When YLaNi₄Ga₂ (space group No. 187) is calculated with SevenNet-l3i5 (machine-learned potential), the shear modulus (Hill average) is 31.72 GPa, the Young's modulus (Hill average) is 85.87 GPa, the elastic constant C11 is 164.3 GPa, the elastic constant C12 is 89.53 GPa, the elastic constant C13 is 68.74 GPa and the elastic constant C33 is 118.2 GPa.
We ran DFT-LDA on CdSnSeO₆ (space group No. 149) and found that its shear modulus (Hill average) is 55.40 GPa, its Young's modulus (Hill average) is 146.1 GPa, its elastic constant C11 is 284.1 GPa, its elastic constant C12 is 142.7 GPa and its elastic constant C13 is 74.32 GPa.
When CuGePTe (space group No. 160) is calculated with PET-OMAD-S (machine-learned potential), the shear modulus (Hill average) is 14.60 GPa, the Young's modulus (Hill average) is 40.81 GPa, the elastic constant C11 is 79.16 GPa, the elastic constant C12 is 62.93 GPa, the elastic constant C13 is 50.91 GPa and the elastic constant C33 is 111.2 GPa.
We ran DFT (PBEsol) on PtNi3O6 (space group R3) and found that its shear modulus (Hill average) is 82.48 GPa, its Young's modulus (Hill average) is 220.4 GPa, its elastic constant C11 is 344.6 GPa, its elastic constant C12 is 180.9 GPa, its elastic constant C13 is 172.0 GPa and its elastic constant C33 is 287.8 GPa.
We ran MACE-MPA-0+D3(BJ) (machine-learned potential) on K₂GaInO₄ (space group No. 10) and found that its shear modulus (Hill average) is 53.12 GPa, its Young's modulus (Hill average) is 135.8 GPa, its Poisson's ratio (Hill average) is 0.279, its longitudinal speed of sound in a polycrystal is 5.871 km/s, its transverse speed of sound in a polycrystal is 3.251 km/s and its elastic Debye temperature is 452.9 K.
We ran DFT (PBEsol) on Cs₃La₂ScS₆ (space group No. 8) and found that its shear modulus (Hill average) is 20.78 GPa, its Young's modulus (Hill average) is 53.42 GPa, its highest zone-centre vibration of the computed cell is 257.4 cm⁻¹, its energy of mixing from CsScS2 and CsLaS2 in the R3m structure is 20.12 meV/atom, its Poisson's ratio (Hill average) is 0.285 and its longitudinal speed of sound in a polycrystal is 4.003 km/s.
We ran SevenNet-l3i5 (machine-learned potential) on Ba₂O₈I₃Br (space group No. 5) (remark: doubtful: the cell is unstable against strain in DFT) and found that its shear modulus (Hill average) is 9.23 GPa, its Young's modulus (Hill average) is 23.89 GPa, its Poisson's ratio (Hill average) is 0.294, its longitudinal speed of sound in a polycrystal is 2.680 km/s, its transverse speed of sound in a polycrystal is 1.448 km/s and its elastic Debye temperature is 168.6 K.
When SrAu₂GaSn (space group No. 44) is calculated with PET-MAD-S 1.6 (machine-learned potential), the shear modulus (Hill average) is 23.15 GPa, the Young's modulus (Hill average) is 62.09 GPa, the Poisson's ratio (Hill average) is 0.341, the longitudinal speed of sound in a polycrystal is 3.155 km/s, the transverse speed of sound in a polycrystal is 1.550 km/s and the elastic Debye temperature is 182.0 K.
When V3AlC2 (space group P63/mmc) is calculated with PET-MAD-S 1.6 (machine-learned potential), the shear modulus (Hill average) is 153.7 GPa, the Young's modulus (Hill average) is 359.1 GPa, the elastic constant C11 is 380.6 GPa, the elastic constant C12 is 58.69 GPa, the elastic constant C13 is 98.59 GPa and the elastic constant C33 is 348.9 GPa.
We ran PET-OMat-S (machine-learned potential) on Ga₃AlN₂P₂ (space group No. 156) and found that its shear modulus (Hill average) is 58.74 GPa, its Young's modulus (Hill average) is 148.6 GPa, its elastic constant C11 is 185.1 GPa, its elastic constant C12 is 63.18 GPa, its elastic constant C13 is 55.81 GPa and its elastic constant C33 is 232.6 GPa.
When Zn4SeTe3 (space group Pmm2) is calculated with N12, the shear modulus (Hill average) is 25.39 GPa, the Young's modulus (Hill average) is 65.27 GPa, the Poisson's ratio (Hill average) is 0.285, the longitudinal speed of sound in a polycrystal is 3.879 km/s and the transverse speed of sound in a polycrystal is 2.126 km/s.
When La₂PdSi₃ (space group No. 25) is calculated with PET-MAD-S 1.6 (machine-learned potential), the shear modulus (Hill average) is 38.94 GPa, the Young's modulus (Hill average) is 99.57 GPa, the Poisson's ratio (Hill average) is 0.278, the longitudinal speed of sound in a polycrystal is 4.643 km/s, the transverse speed of sound in a polycrystal is 2.573 km/s and the elastic Debye temperature is 304.4 K.
When CaScCu2Ge2 (space group P-3m1) is calculated with MACE-MPA-0 (machine-learned potential), the shear modulus (Hill average) is 44.85 GPa, the Young's modulus (Hill average) is 110.1 GPa, the elastic constant C11 is 169.8 GPa, the elastic constant C12 is 45.22 GPa, the elastic constant C13 is 33.51 GPa and the elastic constant C33 is 82.57 GPa.
When CaMgSn₂O₆ (space group No. 44) is calculated with DFT (PBEsol), the shear modulus (Hill average) is 70.28 GPa, the Young's modulus (Hill average) is 184.5 GPa, the highest zone-centre vibration of the computed cell is 717.0 cm⁻¹, the Poisson's ratio (Hill average) is 0.313, the longitudinal speed of sound in a polycrystal is 6.835 km/s and the transverse speed of sound in a polycrystal is 3.568 km/s.
When VNbCN (space group P4/nmm) is calculated with MACE-MPA-0 (machine-learned potential) (remark: doubtful: it relaxed to a cell whose proportions differ from the given one's by over 8%), the shear modulus (Hill average) is 106.1 GPa, the Young's modulus (Hill average) is 277.8 GPa, the elastic constant C11 is 518.9 GPa, the elastic constant C12 is 250.0 GPa, the elastic constant C13 is 162.9 GPa and the elastic constant C33 is 230.7 GPa.
When Hg₂ZnTe₃ (space group No. 44) is calculated with PET-OMAD-S (machine-learned potential), the shear modulus (Hill average) is 13.96 GPa, the Young's modulus (Hill average) is 37.79 GPa, the Poisson's ratio (Hill average) is 0.353, the longitudinal speed of sound in a polycrystal is 2.906 km/s, the transverse speed of sound in a polycrystal is 1.384 km/s and the elastic Debye temperature is 145.6 K.
When La4Te3SeS2 (space group Pm) is calculated with HSE06+D3(BJ), the shear modulus (Hill average) is 16.11 GPa, the Young's modulus (Hill average) is 41.74 GPa, the highest zone-centre vibration of the computed cell is 223.0 cm⁻¹, the energy of mixing from La2Te2S and La2Se2S in the R-3m structure is 4.322 meV/atom and the Poisson's ratio (Hill average) is 0.296.
When Sr₃Ca₃PbS₈ (space group No. 166) is calculated with SevenNet-0 (machine-learned potential), the shear modulus (Hill average) is 20.79 GPa, the Young's modulus (Hill average) is 53.46 GPa, the elastic constant C11 is 68.78 GPa, the elastic constant C12 is 27.32 GPa, the elastic constant C13 is 29.90 GPa and the elastic constant C33 is 62.05 GPa.
When Cd₄S₃Te (space group No. 156) is calculated with PET-OMAD-S (machine-learned potential), the shear modulus (Hill average) is 15.42 GPa, the Young's modulus (Hill average) is 42.16 GPa, the elastic constant C11 is 73.63 GPa, the elastic constant C12 is 44.76 GPa, the elastic constant C13 is 38.26 GPa and the elastic constant C33 is 86.66 GPa.
When Ta₂W₂Cu (space group No. 12) is calculated with EAM (force field), the shear modulus (Hill average) is 84.89 GPa, the Young's modulus (Hill average) is 221.3 GPa, the Poisson's ratio (Hill average) is 0.303, the longitudinal speed of sound in a polycrystal is 4.282 km/s, the transverse speed of sound in a polycrystal is 2.274 km/s and the elastic Debye temperature is 300.0 K.
When Zn2In3 (space group P-3m1) is calculated with MACE-MPA-0 (machine-learned potential) (remark: doubtful: it relaxed to a cell whose proportions differ from the given one's by over 8%), the shear modulus (Hill average) is 2.51 GPa, the Young's modulus (Hill average) is 7.35 GPa, the elastic constant C11 is 41.87 GPa, the elastic constant C12 is 36.07 GPa, the elastic constant C13 is 32.88 GPa and the elastic constant C33 is 41.26 GPa.
We ran PET-OMAD-S+D3(BJ) (machine-learned potential) on In₂Ga₂STe₃ (space group No. 156) and found that its shear modulus (Hill average) is 18.03 GPa, its Young's modulus (Hill average) is 46.05 GPa, its elastic constant C11 is 68.70 GPa, its elastic constant C12 is 23.82 GPa, its elastic constant C13 is 17.20 GPa and its elastic constant C33 is 57.84 GPa.
When BaAg₂S₂ (space group No. 139) is calculated with PET-OMAD-S (machine-learned potential), the shear modulus (Hill average) is 25.54 GPa, the Young's modulus (Hill average) is 67.21 GPa, the elastic constant C11 is 105.3 GPa, the elastic constant C12 is 39.82 GPa, the elastic constant C13 is 39.93 GPa and the elastic constant C33 is 97.61 GPa.
When Ba2AuCu (space group R3m) is calculated with PET-OMAD-S (machine-learned potential), the shear modulus (Hill average) is 5.14 GPa, the Young's modulus (Hill average) is 12.87 GPa, the elastic constant C11 is 45.37 GPa, the elastic constant C12 is 16.55 GPa, the elastic constant C13 is 0.25 GPa and the elastic constant C33 is 3.28 GPa.